DFT results

r2SCAN predicts that tetragonal ordered Ba0.75Sr0.25Mg in P4/mmm, #123 (remark: metallic, and in good metals electrons carry most of the heat) has a bulk over shear modulus of 1.53, a longitudinal sound speed of 3.27 km/s, a transverse sound speed of 1.93 km/s, a mean sound speed of 2.14 km/s, a Debye temperature of 185 K and a minimum lattice thermal conductivity of 0.34 W/(m K).

r2SCAN gives cubic Co12Pt17 in I-43m, #217 (remark: metallic, and in good metals electrons carry most of the heat) a bulk over shear modulus of 4.11, a longitudinal sound speed of 4.32 km/s, a transverse sound speed of 1.85 km/s, a mean sound speed of 2.09 km/s, a Debye temperature of 260 K and a minimum lattice thermal conductivity of 0.78 W/(m K).

r2SCAN gives orthorhombic FeNi2 in Immm, #71 (remark: metallic, and in good metals electrons carry most of the heat) a bulk over shear modulus of 2.38, a longitudinal sound speed of 6.02 km/s, a transverse sound speed of 3.12 km/s, a mean sound speed of 3.50 km/s, a Debye temperature of 469 K and a minimum lattice thermal conductivity of 1.4 W/(m K).

r2SCAN predicts that double perovskite Sr2LaBiO6 has a bulk over shear modulus of 2.19, a longitudinal sound speed of 5.40 km/s, a transverse sound speed of 2.88 km/s, a mean sound speed of 3.21 km/s, a Debye temperature of 380 K and a minimum lattice thermal conductivity of 0.98 W/(m K).

r2SCAN gives tetragonal La2Ni4CuAs3 in P-4m2, #115 (remark: metallic, and in good metals electrons carry most of the heat) a bulk over shear modulus of 2.40, a longitudinal sound speed of 4.96 km/s, a transverse sound speed of 2.57 km/s, a mean sound speed of 2.88 km/s, a Debye temperature of 336 K and a minimum lattice thermal conductivity of 0.86 W/(m K).

r²SCAN+rVV10 gives monoclinic NbWTe4 in Cm, #8 (remark: metallic, and in good metals electrons carry most of the heat) a bulk over shear modulus of 1.97, a longitudinal sound speed of 3.09 km/s, a transverse sound speed of 1.70 km/s, a mean sound speed of 1.90 km/s, a Debye temperature of 190 K and a minimum lattice thermal conductivity of 0.41 W/(m K).

r²SCAN+rVV10 gives kermesite (Sb2OS2) in P-1 a bulk over shear modulus of 1.27, a longitudinal sound speed of 3.28 km/s, a transverse sound speed of 2.03 km/s, a mean sound speed of 2.24 km/s, a Debye temperature of 237 K and a minimum lattice thermal conductivity of 0.52 W/(m K).

r2SCAN gives cubic EuPdH3 in Pm-3m, #221 (remark: metallic, and in good metals electrons carry most of the heat) a bulk over shear modulus of 2.36, a longitudinal sound speed of 4.33 km/s, a transverse sound speed of 2.25 km/s, a mean sound speed of 2.52 km/s, a Debye temperature of 339 K and a minimum lattice thermal conductivity of 1.0 W/(m K).

r2SCAN gives hexagonal ScMn3Rh3P4 in P-6m2, #187 (remark: metallic, and in good metals electrons carry most of the heat) a bulk over shear modulus of 1.67, a longitudinal sound speed of 6.01 km/s, a transverse sound speed of 3.46 km/s, a mean sound speed of 3.85 km/s, a Debye temperature of 476 K and a minimum lattice thermal conductivity of 1.2 W/(m K).

r2SCAN gives tetragonal VFe4Pt5 in P4/mmm, #123 (remark: metallic, and in good metals electrons carry most of the heat) a bulk over shear modulus of 2.24, a longitudinal sound speed of 4.91 km/s, a transverse sound speed of 2.60 km/s, a mean sound speed of 2.90 km/s, a Debye temperature of 359 K and a minimum lattice thermal conductivity of 0.97 W/(m K).

r²SCAN+rVV10 predicts that orthorhombic BaYAgTe2Se in Cmcm, #63 has a bulk over shear modulus of 1.71, a longitudinal sound speed of 3.62 km/s, a transverse sound speed of 2.08 km/s, a mean sound speed of 2.31 km/s, a Debye temperature of 221 K and a minimum lattice thermal conductivity of 0.45 W/(m K).

r2SCAN predicts that rhombohedral BaNiGe2 in R-3m, #166 (remark: metallic, and in good metals electrons carry most of the heat) has a bulk over shear modulus of 1.97, a longitudinal sound speed of 4.33 km/s, a transverse sound speed of 2.38 km/s, a mean sound speed of 2.66 km/s, a Debye temperature of 282 K and a minimum lattice thermal conductivity of 0.64 W/(m K).

r2SCAN gives monoclinic Ca8GaGe2 in C2/m, #12 (remark: metallic, and in good metals electrons carry most of the heat) a bulk over shear modulus of 1.70, a longitudinal sound speed of 4.38 km/s, a transverse sound speed of 2.51 km/s, a mean sound speed of 2.79 km/s, a Debye temperature of 266 K and a minimum lattice thermal conductivity of 0.54 W/(m K).

r²SCAN+rVV10 predicts that monoclinic C9H3Co2FO6 in C2/c, #15 has a bulk over shear modulus of 2.73, a longitudinal sound speed of 5.46 km/s, a transverse sound speed of 2.71 km/s, a mean sound speed of 3.04 km/s, a Debye temperature of 411 K and a minimum lattice thermal conductivity of 1.2 W/(m K).

r2SCAN predicts that monoclinic CaBi2RuO8 in P2/m, #10 has a bulk over shear modulus of 2.10, a longitudinal sound speed of 5.57 km/s, a transverse sound speed of 3.01 km/s, a mean sound speed of 3.36 km/s, a Debye temperature of 421 K and a minimum lattice thermal conductivity of 1.1 W/(m K).

r2SCAN gives tetragonal MgPt9Zn2 in P4/mmm, #123 (remark: metallic, and in good metals electrons carry most of the heat) a bulk over shear modulus of 2.86, a longitudinal sound speed of 4.31 km/s, a transverse sound speed of 2.10 km/s, a mean sound speed of 2.36 km/s, a Debye temperature of 286 K and a minimum lattice thermal conductivity of 0.78 W/(m K).